DFT results

Calculations on the reaction Si2H6(g) → SiH3* + SiH3* (dissociative adsorption) at two neighbouring atoms of a step's edge (bare C and bare C) on otherwise H-terminated 4H-SiC(0001) with bilayer steps (lateral cell area of 2.62 nm²) with ωB97M-V//r2SCAN+rVV10 (remark: not checked against measurements) yield a product energy referenced to the separated reactants of -4.15 eV.

Calculations on the (102) twin in MnP-type NiSi with DFT-r2SCAN yield a largest interstitial site radius, taken to the nearest atomic centre rather than the atom's surface of 2.14 Å.